Compound  Case  Theory  Remark  Quadrupole coupling C_Q of ¹⁷O [MHz]
low-density a-InGaZnO4 (ρ = 5.53 g/cm³)  O atom (bonded to 1 Ga and 3 Zn at 1.86 to 2.16 Å), no defects, quench #5  r²SCAN with semicore states  such values missed their lab check; a learned potential made the glass  3.80